Computed values

SrMn2F6 (space group P-31m), (10-11) surface, 3.5 Å film by r2SCAN -> net magnetic moment 1.11 μB per atom
Hf₃RhAu₂Al₃ (space group P6̄2m, hexagonal) by PET-MAD-S 1.6 (machine-learned potential) -> shear modulus (Hill average) 68.35 GPa, Young's modulus (Hill average) 177.6 GPa, elastic constant C11 228.4 GPa, elastic constant C12 95.73 GPa, elastic constant C13 121.8 GPa, elastic constant C33 191.4 GPa
MgAlGaS₂Se₂ (space group P1, triclinic) by HSE06 -> lattice constant a 5.649 Å, lattice constant b 5.682 Å, lattice constant c 6.530 Å, density 3.390 g/cm³, mean distance to the nearest neighbour 2.332 Å, mean distance from Ga to its 4 nearest neighbours 2.357 Å
GaI₂ (space group C2/m, monoclinic), point defect Si_Ga, 1 in 8 by optB88-vdW (remark: doubtful: it includes the strain energy of another functional's geometry) -> substitution energy 1.34 eV
(001) MgAu₆Zn₅ surface (space group Immm, orthorhombic), 13.1 Å film by HSE06 -> work function 4.75 eV
Sc4Au3Sn (space group R-3m), Ge substituting for Sn, 1 in 4 by r2SCAN -> substitution energy -0.41 eV
Hf₂Ti₂SnS₁₀ (space group C2/m, monoclinic), nanosheet, 1 layer by r2SCAN+rVV10+SOC -> electron affinity 5.70 eV
Ga2Al2BAs5 (space group R3m), (11-20) surface, 3.9 Å film by WC -> theoretical band gap 1.63 eV
Sc₆Sn₂Si (space group P31m, trigonal) by HISS -> density of states within about 0.4 eV of the Fermi level 0.715 states/eV per atom
IrGeSe (space group P21), (001) surface, 14.2 Å film by rev-vdW-DF2 (remark: doubtful: it includes the strain energy of another functional's geometry) -> surface energy 1.16 J/m²
TaIr (space group Pmma, orthorhombic), point defect Ge_Ir (site 1 of 2), 1 in 12 by r2SCAN+D3(BJ)-ATM -> density of states within about 0.4 eV of the Fermi level 0.685 states/eV per atom
YNb3Fe8 (space group P3m1), neutral N interstitial, 36-atom cell, from the pure elements by r2SCAN+rVV10 (remark: doubtful: it includes the strain energy of another functional's geometry) -> formation energy -1.50 eV
(010) In₂Al₃P₄Sb surface (space group Cm, monoclinic), 4.1 Å film by r2SCAN -> surface energy 0.60 J/m²
CaYNi₂As₂ (space group P3̄m1, trigonal), point defect Sb_As, 25% Sb by vdW-DF3-opt1 -> density of states within about 0.4 eV of the Fermi level 0.637 states/eV per atom
Sc4Ir3RhPt4Zn4 (space group P-43m) by PBEsol -> density of states within about 0.4 eV of the Fermi level 0.369 states/eV per atom, energy of mixing from ScRhPtZn and ScIrPtZn in the F-43m structure -0.364 meV/atom
Mg₂ZnBN₃ (space group P6₃/mmc, hexagonal) by PBEsol (remark: doubtful) -> static dielectric constant 9.1
(001) NiGe₄ surface (space group P4/nbm, tetragonal), 10.4 Å film by r2SCAN (remark: doubtful) -> work function 4.68 eV
(100) PuOF surface (space group P4/nmm, tetragonal), 7.8 Å film by r2SCAN -> largest spin moment on one atom 5.002 μB
PbCd3SSe3 (space group Pmm2), Sb substituting for Pb, 1 in 4 by r2SCAN+rVV10 (remark: doubtful: it includes the strain energy of another functional's geometry) -> substitution energy 1.13 eV
Sc2Bi2Sb2Te9, sheet by r2SCAN -> lattice constant a 4.251 Å, lattice constant b 11.38 Å, height between the outermost atoms 7.621 Å
(110) Rh₅Ni surface (space group P4/mmm, tetragonal), 7.5 Å film by BEEF-vdW -> density of states within about 0.2 eV of the Fermi level 2.126 states/eV per atom
Hf₂SnS₅Te (space group P3m1, trigonal), neutral point defect V_Hf (3-fold site), 36-atom cell by HISS -> density of states within about 0.4 eV of the Fermi level 0.059 states/eV per atom
TiNb₂N₃ (space group P6̄m2, hexagonal) by LAK (remark: doubtful: it includes the strain energy of another functional's geometry) -> formation energy -1.40 eV per atom
Zr₄Co₇Ge₆ (space group Im3̄m, cubic), point defect Pb_Ge, 1 in 12 by r2SCAN -> density of states within about 0.4 eV of the Fermi level 0.543 states/eV per atom
RuSeTe (space group P2₁3, cubic), neutral point defect Se_Ru, 24-atom cell by PBEsol -> theoretical gap between filled and empty levels 0.000 eV
(100) FeRhNi₂ surface (space group I4/mmm, tetragonal), 3.6 Å film by HSE12s -> theoretical band gap 0.00 eV
(100) Rh₃Sn surface (space group I4/mmm, tetragonal), 7.9 Å film by SevenNet-l3i5 (machine-learned potential) -> surface energy 1.53 J/m²
Cs₂SeS₂ (space group Cmc2₁, orthorhombic) by rSCAN (remark: doubtful: it includes the strain energy of another functional's geometry) -> formation energy -0.96 eV per atom
Zr3Pd4Sb4 (space group I-42m), neutral Zr-on-Sb antisite (site 1 of 2), 33-atom cell by HSE06 -> theoretical widest gap near the Fermi level 0.441 eV, theoretical gap between filled and empty levels 0.000 eV
Rb₃PtH₅ (space group P4/mbm, tetragonal), neutral point defect V_Rb (8-fold site), 36-atom cell by r2SCAN -> net spin moment of the cell 1 μB, largest spin moment on one atom 0.267 μB
Sr4MoVO8 (space group Cmmm), neutral Sr vacancy (site 2 of 2), 28-atom cell by r2SCAN+D3(BJ)-ATM (remark: doubtful) -> spin polarisation near the Fermi level 54.55 %, net spin moment of the cell 3.271 μB
Ag₄Al₃ (space group R3m, rhombohedral) by PBEsol -> formation energy -0.06 eV per atom